DFT results

We ran DFT (PBEsol) on BaIrRhO6 in P312 (+1% uniaxial strain along [0001], other dimensions held) and found that its softest optical mode frequency at q = 0 (negative if unstable) is 81.23 cm⁻¹.

We ran DFT (PBEsol) on Sc2B2O4SeS in Cm (on the lattice of Y2B2O4SeS) and found that its softest optical mode frequency at q = 0 (negative if unstable) is -80.67 cm⁻¹, its average ε∞ is 4.840 and its isotropically averaged refractive index n(λ → ∞) is 2.200.

When HfSnSi2O8 in I-4m2 is calculated with DFT (PBEsol), the softest optical mode frequency at q = 0 (negative if unstable) is 134.4 cm⁻¹, the average ε∞ is 4.026, the Tr(κL)/3 at 300 K is 11.53 W m-1 K-1, the κ_lat ⊥ c at 300 K is 11.38 W m-1 K-1, the c-axis κ_lat at 300 K is 11.84 W m-1 K-1 and the direction-averaged lattice contribution to the thermal conductivity at 300 K with every element isotopically pure is 11.62 W m-1 K-1.

We ran HSE06 hybrid DFT on BaLa2Hg3 intermetallic in P4/mmm and found that its softest optical mode frequency at q = 0 (negative if unstable) is 38.50 cm⁻¹.